Formula  Symmetry  System  Functional  Remark  Smallest-magnitude principal value of the ²⁹Si hyperfine tensor [MHz]  Middle principal silicon-29 HFC value by magnitude [MHz]  Largest-magnitude principal value of the ²⁹Si hyperfine tensor [MHz]
Si2N2O (disilicon dinitride oxide)  Cmc21  boron replacing silicon adjacent to boron replacing silicon, charge -1, spin 1/2, about C1 symmetry, nucleus: Si with 1 O at 1.62 Å and 3 N at 1.71 to 1.79 Å, 1.79 Å from the atom with the most spin  HSE06  the isotropic part lacks core polarization  32.2  33.5  34.2
4H-silicon carbide  P63mc  magnesium replacing silicon adjacent to silicon on the carbon site, 4H polytype, charge +3, spin 1/2, on the quasi-cubic site of C and the quasi-cubic site of Si, about Cs symmetry, nucleus: Si with 4 C at 1.86 to 1.89 Å, 2.86 Å from the atom with the most spin, mean of 3 alike  HSE06  the isotropic part lacks core polarization  -18.7  -19.4  -25.1